Simulation summary

LAK on r²SCAN geometries predicts that an O atom (bonded to 2 In, 1 Ga and 1 Zn; to 3 In and 1 Zn without the defect; 3.08 Å from the defect) at interstitial H (charge -1; as a hydroxyl; nearest metals Zn at 2.4 Å, Ga at 2.7 Å, In at 2.8 Å, In at 2.9 Å and Zn at 3.3 Å) in amorphous InGaZnO₄ (remark: such values missed their lab check; a learned potential made the glass; metals trap two of the electrons, and in HSE06 such forms are almost never as stable as charge +1; includes a lasting rearrangement of the glass) has a ¹⁷O QCC (C_Q) of 4.06 MHz.
LAK on r²SCAN geometries gives an O atom (bonded to 2 Ga and 2 Zn; 3.03 Å from the defect) at an O vacancy (charge +2; the missing O was bonded to 1 In, 2 Ga and 1 Zn; nearest metals Ga at 2.4 Å, Zn at 2.5 Å, In at 2.5 Å, Ga at 2.8 Å and Ga at 3.6 Å) in amorphous In-Ga-Zn oxide (In:Ga:Zn = 1:2:1) (remark: such values missed their lab check; a learned potential made the glass) a ¹⁷O QCC (C_Q) of 2.34 MHz.